Task: estimate the PBE+D3(BJ) result for As substituting for Se (site 4 of 4) in Mo4S3Se4Te in Pm (1 in 8).
Answer: substitution energy 1.36 eV

Task: estimate the MACE-MPA-0 (machine-learned potential) result for W at the Cr position in rhombohedral TiCrC$_2$ in R$\bar{3}$m, no. 166 (1 in 7).
Answer: substitution energy -0.08 eV

Task: estimate the PBEsol result for I at the S position (site 2 of 3) in monoclinic Zn$_5$S$_3$Se$_2$ in Cm, no. 8 (1 in 9) (remark: doubtful).
Answer: substitution energy 2.23 eV

Task: estimate the r2SCAN result for Mn at the Cu position in cubic red copper oxide in Pn$\bar{3}$m, no. 224 (1 in 32).
Answer: substitution energy -0.48 eV

Q: What does LDA give for Br at the Se position (next to 2 Hf and 1 Zr) in monoclinic HfZrS$_2$Se$_2$ in Pm, no. 6 (1 in 8) (remark: doubtful: it includes the strain energy of another functional's geometry)?
A: The substitution energy is -0.94 eV.

Task: estimate the PET-OMAD-S (machine-learned potential) result for Bi at the Te position (site 2 of 2) in rhombohedral IrSeTe in R3, no. 146 (1 in 8).
Answer: substitution energy -0.20 eV

Q: What does AM05 give for Bi at the Te position in trigonal Sn$_2$S$_3$Te in P3m1, no. 156 (1 in 4) (remark: doubtful: it includes the strain energy of another functional's geometry)?
A: The substitution energy is -0.04 eV.

Q: What does SCAN give for Mn at the Hf position in MoSi2-type Hf$_2$Cu (1 in 18) (remark: doubtful: it includes the strain energy of another functional's geometry)?
A: The substitution energy is 0.81 eV.

Q: What does PET-OMat-S+D3(BJ) (machine-learned potential) give for Zn substituting for Bi in NaBiF4 in R-3m (1 in 4)?
A: The substitution energy is 2.40 eV.

Task: estimate the MACE-MPA-0 (machine-learned potential) result for Bi substituting for Zn in Zn in Fm-3m (1 in 27).
Answer: substitution energy 1.42 eV

Task: estimate the PET-OMat-S+D3(BJ) (machine-learned potential) result for Se substituting for S in KPt2S3 in R-3m (1 in 12).
Answer: substitution energy 0.33 eV

Q: What does PBEsol give for Ga substituting for Ge in GeSi7 in Pmm2 (1 in 4)?
A: The substitution energy is 0.47 eV.

Q: What does MACE-MPA-0 (machine-learned potential) give for S at the B position (site 1 of 2) in hexagonal YSc$_3$B$_8$ in P6/mmm, no. 191 (1 in 16)?
A: The substitution energy is 1.50 eV.

Task: estimate the PET-OMat-S (machine-learned potential) result for In at the Zn position (next to 1 S and 3 Se) in trigonal Zn$_2$SSe in P3m1, no. 156 (1 in 18).
Answer: substitution energy 1.13 eV

Task: estimate the PBEsol result for C at the P position in trigonal Ga$_4$PAs$_2$Sb in P3m1, no. 156 (1 in 4) (remark: doubtful).
Answer: substitution energy 2.56 eV

Q: What does LDA give for Ge at the Si position in B20 cobalt monosilicide in P2$_1$3, no. 198 (1 in 16) (remark: doubtful: it includes the strain energy of another functional's geometry)?
A: The substitution energy is 1.03 eV.

Task: estimate the LDA result for Al at the Ga position in cubic In$_3$GaBr$_3$ in Pm$\bar{3}$m, no. 221 (1 in 4).
Answer: substitution energy 0.30 eV

Q: What does PBEsol give for P at the Sn position in trigonal SrAlSnH in P3m1, no. 156 (1 in 9) (remark: doubtful)?
A: The substitution energy is -0.37 eV.

Q: What does PBE+rVV10L give for Ag at the Cu position in trigonal Al$_2$Cu in P$\bar{3}$m1, no. 164 (under +2% of biaxial strain in the (0001) plane ({111} on the underlying cubic axes), 1 in 9) (remark: doubtful: it includes the strain energy of another functional's geometry)?
A: The substitution energy is 0.26 eV.

Q: What does PBEsol give for Cu at the Mn position in tetragonal MnFe$_2$Al in I4/mmm, no. 139 (1 in 8)?
A: The substitution energy is 1.39 eV.

Q: What does PET-OMat-S (machine-learned potential) give for Mg at the Al position in rhombohedral GaAlPSb in R3m, no. 160 (1 in 7)?
A: The substitution energy is 0.58 eV.

Q: What does PBEsol give for As at the Se position (site 1 of 2) in monoclinic Cd$_3$S$_2$Se in Cm, no. 8 (1 in 6)?
A: The substitution energy is 2.10 eV.

Q: What does PET-OMat-S (machine-learned potential) give for As substituting for P (site 4 of 5) in TaWMo3P5 in P3m1 (1 in 20)?
A: The substitution energy is 0.95 eV.

Q: What does PBE give for Bi at the Ge position in monoclinic copper germanium selenide in Cm, no. 8 (1 in 5)?
A: The substitution energy is 0.41 eV.